Crystal	Symmetry	Case	observed	Functional	Remark	Result
cubic silicon (Si)	I4̄3m	+2.4% [001] uniaxial strain	unstrained Si (phase not stated): electronic permittivity = 12 (optical dielectric constant)	GGA-PBE	-	lowest zone-center optical phonon frequency (negative if imaginary) 118.1 1/cm; direction-averaged optical dielectric constant 12.12
tetragonal Ba₃Sn₂Te₇	I4/mmm	-	-	PET-MAD-S 1.6 (machine-learned potential)	-	lowest zone-center optical phonon frequency (negative if imaginary) -31.79 1/cm
monoclinic BaPbZr₂O₆	Pm	-	-	MACE-MPA-0 (machine-learned potential)	-	lowest zone-center optical phonon frequency (negative if imaginary) -27.62 1/cm
monoclinic lithium niobate (LiNbO₃)	C2/m	-	LiNbO3 (R3c): electronic permittivity = 4.5 (single crystal, at 1060 nm, square of refractive index at 1.06 um), refractive index = 2.15 (at 1300 nm)	GGA-PBEsol	-	lowest zone-center optical phonon frequency (negative if imaginary) 64.01 1/cm; direction-averaged optical dielectric constant 4.378; isotropically averaged refractive index n(λ → ∞) 2.092
Au3NiSn4	P2/m	-	-	PET-OMat-S (machine-learned potential)	-	lowest zone-center optical phonon frequency (negative if imaginary) 18.15 1/cm
orthorhombic Ni₂CoIn₃	Cmmm	-	-	PET-OMat-S (machine-learned potential)	-	lowest zone-center optical phonon frequency (negative if imaginary) 73.72 1/cm
wurtzite cadmium selenide	-	-	-	SevenNet-0 (machine-learned potential)	-	lowest zone-center optical phonon frequency (negative if imaginary) 35.39 1/cm
hexagonal BiGaO₃	P6₃/mmc	-	-	vdW-DF2	-	lowest zone-center optical phonon frequency (negative if imaginary) 50.94 1/cm
trigonal TiSiC₂	P3m1	ε_biax = -1% in the (0001) plane	-	GGA-PBEsol	-	lowest zone-center optical phonon frequency (negative if imaginary) 79.39 1/cm
Zr5C2N3	R-3m	-	-	PET-MAD-S 1.6 (machine-learned potential)	-	lowest zone-center optical phonon frequency (negative if imaginary) 99.24 1/cm
Zn2MgWO6	I4/m	-	-	LDA+U	-	lowest zone-center optical phonon frequency (negative if imaginary) -282.8 1/cm
cubic Li₂InAl	Fm3̄m	same cell size and shape as Li₂AgAl	-	GGA-PBE	-	lowest zone-center optical phonon frequency (negative if imaginary) 169.7 1/cm
hexagonal close-packed titanium	-	-	-	r²SCAN	-	lowest zone-center optical phonon frequency (negative if imaginary) 147.2 1/cm
double perovskite Ba₂ScNbO₆	-	ε_biax = -1.6% in the (001) plane	-	GGA-PBEsol	-	lowest zone-center optical phonon frequency (negative if imaginary) 37.68 1/cm; direction-averaged optical dielectric constant 5.256; isotropically averaged refractive index n(λ → ∞) 2.293; optical birefringence (extraordinary minus ordinary) -0.016
B20 CoSi	P213	+3.6% biaxial strain in the (001) plane	-	GGA-PBEsol	-	lowest zone-center optical phonon frequency (negative if imaginary) 164.4 1/cm
trigonal CoNiAl₂	P3m1	-	-	EAM (force field)	doubtful: it relaxed to a cell whose proportions differ from the given one's by over 8%	lowest zone-center optical phonon frequency (negative if imaginary) 29.89 1/cm
tetragonal Ti₂Ta₂NbRu₅	P4/mmm	-	-	SevenNet-0 (machine-learned potential)	-	lowest zone-center optical phonon frequency (negative if imaginary) 33.65 1/cm
A15 Nb₃Ir	-	-	-	GGA-PBE	-	lowest zone-center optical phonon frequency (negative if imaginary) 107.2 1/cm
Ni2GeSi	P4/mmm	-	-	MACE-MPA-0 (machine-learned potential)	-	lowest zone-center optical phonon frequency (negative if imaginary) 23.25 1/cm
monoclinic Sn₃GeSi₂N₈	Pm	-	-	PET-OMAD-S (machine-learned potential)	-	lowest zone-center optical phonon frequency (negative if imaginary) -59.61 1/cm
hexagonal aluminum nitride (AlN)	P6₃/mmc	-	AlN (P63mc): electronic permittivity = 4.6, refractive index = 2.1 (infrared)	DFT-LDA	-	lowest zone-center optical phonon frequency (negative if imaginary) 207.6 1/cm; direction-averaged optical dielectric constant 5.226; isotropically averaged refractive index n(λ → ∞) 2.286; optical birefringence (extraordinary minus ordinary) 0.046
low quartz (silica)	-	5 GPa	-	PET-MAD-S 1.6 (machine-learned potential)	-	lowest zone-center optical phonon frequency (negative if imaginary) 142.2 1/cm
rhombohedral silver chromium diselenide (AgCrSe₂)	R3m	ε_biax = +0.5% in the (0001) plane	-	GGA-PBE	-	lowest zone-center optical phonon frequency (negative if imaginary) 41.11 1/cm
rutile germanium dioxide	P4₂/mnm	+1.6% [100] uniaxial strain	-	rigid-ion Morse (force field)	-	lowest zone-center optical phonon frequency (negative if imaginary) 218.4 1/cm
hexagonal HfZrN₂	P6̄m2	-	-	PET-MAD-S 1.6 (machine-learned potential)	-	lowest zone-center optical phonon frequency (negative if imaginary) 154.0 1/cm
AlPS4	P-42c	-	-	DFT-LDA	-	lowest zone-center optical phonon frequency (negative if imaginary) 72.61 1/cm
VCoSi	F-43m	-	-	PET-OMat-S+D3(BJ) (machine-learned potential)	-	lowest zone-center optical phonon frequency (negative if imaginary) 313.6 1/cm
romarchite (tin monoxide)	-	ε_biax = +1.5% in the (001) plane	-	r²SCAN+rVV10	-	lowest zone-center optical phonon frequency (negative if imaginary) 112.2 1/cm
trigonal Hg₂Mn₄Se₅Te	P3m1	-	-	SevenNet-l3i5 (machine-learned potential)	-	lowest zone-center optical phonon frequency (negative if imaginary) 16.75 1/cm
orthorhombic Ga₃AlAs₄	Amm2	-	-	MACE-MPA-0 (machine-learned potential)	-	lowest zone-center optical phonon frequency (negative if imaginary) 60.09 1/cm
HfO2	P42/nmc	+2.25% biaxial strain in the (001) plane, other dimensions held	-	GGA-PBE	-	lowest zone-center optical phonon frequency (negative if imaginary) -77.23 1/cm
tetragonal Mg₂SnSiN₄	I4̄	+0.75% [100] uniaxial strain	-	PET-OMat-S+D3(BJ) (machine-learned potential)	-	lowest zone-center optical phonon frequency (negative if imaginary) 223.0 1/cm